Simulation summary

At the DFT (r2SCAN) level, BaPd2Sn (R-3m) shows a DOS within ~0.2 eV of E_F of 0.583 states/eV per atom and a mean carrier speed at the Fermi energy of 6.198 10⁵ m/s.

At the DFT (PBEsol) level, FeGeN2 (P63/mmc) shows a DOS within ~0.2 eV of E_F of 0.415 states/eV per atom, a spin polarisation near the Fermi level of -13.22 %, a G_VRH of 114.8 GPa, an E_Hill of 290.5 GPa, a stiffness matrix element C11 of 303.9 GPa and a stiffness matrix element C12 of 118.4 GPa.

According to DFT (PBEsol), Ni3Pb (P63/mmc) has a DOS within ~0.2 eV of E_F of 0.693 states/eV per atom, a G_VRH of 60.02 GPa, an E_Hill of 160.6 GPa, a stiffness matrix element C11 of 241.9 GPa, a stiffness matrix element C12 of 118.5 GPa and a stiffness matrix element C13 of 119.8 GPa.

According to AM05, tantalum phosphide (TaP) (R3m) has a DOS within ~0.2 eV of E_F of 0.466 states/eV per atom and a mean carrier speed at the Fermi energy of 3.849 10⁵ m/s.

According to r2SCAN+SOC, LaCo2Ge2 (I4/mmm) has a DOS within ~0.2 eV of E_F of 0.693 states/eV per atom.

According to mBEEF, Pt4BP (P4/mmm) has a DOS within ~0.2 eV of E_F of 0.279 states/eV per atom.

According to AM05, YZrZn6 (P-6m2) has a DOS within ~0.2 eV of E_F of 0.436 states/eV per atom.

According to revTPSS, TiV2Sn (Ama2) has a DOS within ~0.2 eV of E_F of 1.695 states/eV per atom.

According to DFT (PBEsol), SrCo2Ge2 (I4/mmm) (on the lattice of SrRu2Ge2) has a DOS within ~0.2 eV of E_F of 0.651 states/eV per atom, a spin polarisation near the Fermi level of 8.34 %, a largest local spin magnetic moment μ_spin of 0.554 Bohr magnetons, a direction-averaged Drude plasma frequency of 3.886 eV, a Drude ħω_p (ab-plane component) of 4.007 eV and a Drude plasma frequency for light polarized along c of 3.631 eV.

At the DFT (r2SCAN) level, Au4InSn3 (Pmm2) (on the lattice of Au4AgSn3) shows a DOS within ~0.2 eV of E_F of 0.304 states/eV per atom.

According to PBEsol+SOC, Hf5Cu (P4/mmm) has a DOS within ~0.2 eV of E_F of 1.140 states/eV per atom.

According to hybrid DFT (HSE06), Fr2ZnF5 (P4/mmm) (+2% uniaxial strain along [110], other dimensions held) (remark: doubtful: the average over energy may be far from the value at the Fermi level itself, and can even change the other way) has a DOS within ~0.2 eV of E_F of 0.717 states/eV per atom.

According to DFT (r2SCAN), W2P3 (P-6m2) has a DOS within ~0.2 eV of E_F of 0.228 states/eV per atom, a direction-averaged Drude plasma frequency of 3.070 eV, a Drude ħω_p (ab-plane component) of 3.577 eV, a Drude plasma frequency for light polarized along c of 1.638 eV, a bulk resistivity × MFP, directional mean of 26.17 10⁻¹⁶ Ω m² and a basal-plane resistivity scaling figure of merit (ρ_0λ) of 20.30 10⁻¹⁶ Ω m².

According to DFT (LDA), HfRhPdZn (I-4m2) has a DOS within ~0.2 eV of E_F of 0.309 states/eV per atom and a mean carrier speed at the Fermi energy of 6.534 10⁵ m/s.

According to DFT (LDA), Sn2SSeTe2 (P3m1) has a DOS within ~0.2 eV of E_F of 0.300 states/eV per atom.

At the DFT (LDA) level, In2SnPb (I-4m2) (+1% uniaxial strain along [010]) shows a DOS within ~0.2 eV of E_F of 0.512 states/eV per atom, an E_strain of 0.172 meV per atom and a σ (uniaxial, tension positive) of 0.168 GPa.

At the r2SCAN+SOC level, TaCu2In (Fm-3m) (+2% biaxial strain in the (110) plane) shows a DOS within ~0.2 eV of E_F of 0.441 states/eV per atom and a mean carrier speed at the Fermi energy of 3.440 10⁵ m/s.

At the r2SCAN+rVV10 level, BaCoPtP2 (I-4m2) (on the lattice of BaCoNiP2) shows a DOS within ~0.2 eV of E_F of 0.575 states/eV per atom, a spin polarisation near the Fermi level of 12.71 % and a largest local spin magnetic moment μ_spin of 0.989 Bohr magnetons.

According to vdW-DF, ZrAg2In (P2/m) has a DOS within ~0.2 eV of E_F of 0.502 states/eV per atom and a mean carrier speed at the Fermi energy of 5.072 10⁵ m/s.

According to DFT (LDA), Ni4Zn3Al (I4/mmm) (on the lattice of Pt4Zn3Al) has a DOS within ~0.2 eV of E_F of 0.461 states/eV per atom.

At the DFT (r2SCAN) level, Co4ZrTaSi4 (Cmmm) (+1.6% biaxial strain in the (001) plane, other dimensions held) shows a DOS within ~0.2 eV of E_F of 0.425 states/eV per atom, an E_strain of 10.49 meV per atom and an average in-plane normal stress (+ tensile, − compressive) of 7.860 GPa.

At the hybrid DFT (HSE06) level, YScAg4 (C2/m) (+1.5% biaxial strain in the (010) plane) shows a DOS within ~0.2 eV of E_F of 0.353 states/eV per atom, an E_strain of 2.751 meV per atom and an average in-plane normal stress (+ tensile, − compressive) of 1.448 GPa.

At the DFT (PBEsol) level, ordered Nb0.5Ta0.5Mo2 (Cmmm) shows a DOS within ~0.2 eV of E_F of 0.444 states/eV per atom, a G_VRH of 110.7 GPa, an E_Hill of 289.9 GPa, a VRH Poisson's ratio of 0.309, a speed of sound (longitudinal, polycrystalline) of 5.939 km s⁻¹ and a polycrystalline transverse sound velocity of 3.120 km s⁻¹.

At the r2SCAN+rVV10 level, La2CoGaSb (P4/mmm) shows a DOS within ~0.2 eV of E_F of 0.421 states/eV per atom.

According to rVV10, Ti3S3SeTe2 (P31m) has a DOS within ~0.2 eV of E_F of 0.415 states/eV per atom, a G_VRH of 20.08 GPa, an E_Hill of 50.35 GPa, a stiffness matrix element C11 of 96.13 GPa, a stiffness matrix element C12 of 24.94 GPa and a stiffness matrix element C13 of 12.89 GPa.

According to vdW-DF, CuPtAl2 (Cmmm) (on the lattice of IrPtAl2) has a DOS within ~0.2 eV of E_F of 0.266 states/eV per atom and a mean carrier speed at the Fermi energy of 8.463 10⁵ m/s.

According to DFT (PBEsol), SrCa3Cu (Pm-3m) (on the lattice of SrCa3Pt) (remark: doubtful) has a DOS within ~0.2 eV of E_F of 1.143 states/eV per atom.

According to MS0, TiPdAu (I4mm) (-1.5% biaxial strain in the (110) plane) has a DOS within ~0.2 eV of E_F of 0.395 states/eV per atom, a mean carrier speed at the Fermi energy of 4.474 10⁵ m/s, an E_strain of 9.702 meV per atom and an average in-plane normal stress (+ tensile, − compressive) of -6.699 GPa.

According to DFT (LDA), fluorite-type CoSi2 (Fm-3m) (+2.25% shear strain between [110] and [001]) has a DOS within ~0.2 eV of E_F of 0.338 states/eV per atom, a mean carrier speed at the Fermi energy of 7.512 10⁵ m/s, an E_strain of 2.092 meV per atom and a τ of 2.309 GPa.

At the hybrid DFT (HSE06) level, Sc4MoAl3 (I4/mmm) shows a DOS within ~0.2 eV of E_F of 0.305 states/eV per atom.

According to DFT (r2SCAN), RhPt5 (C2/m) has a DOS within ~0.2 eV of E_F of 1.777 states/eV per atom.

At the DFT (r2SCAN) level, MgNbGa2 (P4/mmm) shows a DOS within ~0.2 eV of E_F of 0.450 states/eV per atom, a mean carrier speed at the Fermi energy of 5.957 10⁵ m/s, a direction-averaged Drude plasma frequency of 5.792 eV, a Drude ħω_p (ab-plane component) of 5.572 eV, a Drude plasma frequency for light polarized along c of 6.208 eV and a bulk resistivity × MFP, directional mean of 11.00 10⁻¹⁶ Ω m².